Computed values

When the Zr atom at the Σ3 twist boundary on the (110) plane of bcc Mo (substituted for the most compressed Mo atom, one solute atom per 0.84 nm² of grain boundary) is calculated with DFT (r2SCAN) (remark: this method missed its lab check), the segregation energy ΔE_seg from a bulk Mo substitutional site (negative if bound) is 0.15 eV.